Calculated properties

Th3Sb2As2 (I2_13) by r²SCAN+rVV10, harmonic -> lowest phonon among the waves that double the cell (negative if imaginary) by r2SCAN 49 cm⁻¹, highest phonon at Γ without the LO shift by r2SCAN 168 cm⁻¹, lowest optical phonon at Γ (negative if imaginary) by r2SCAN 66 cm⁻¹, mean phonon frequency by r2SCAN 116 cm⁻¹, zero-point energy by r2SCAN 21.6 meV per atom, ratio of the lowest phonon gap's upper edge to its lower (1 if there is no gap) by r2SCAN 1.09
BiSb3Se6 (P2_1/m) by r²SCAN+rVV10, harmonic -> lowest phonon among the waves that double the cell (negative if imaginary) by r2SCAN 9 cm⁻¹, highest phonon at Γ without the LO shift by r2SCAN 213 cm⁻¹, lowest optical phonon at Γ (negative if imaginary) by r2SCAN 21 cm⁻¹, mean phonon frequency by r2SCAN 110 cm⁻¹, zero-point energy by r2SCAN 20.4 meV per atom, ratio of the lowest phonon gap's upper edge to its lower by r2SCAN with dispersion forces (1 if there is no gap) 1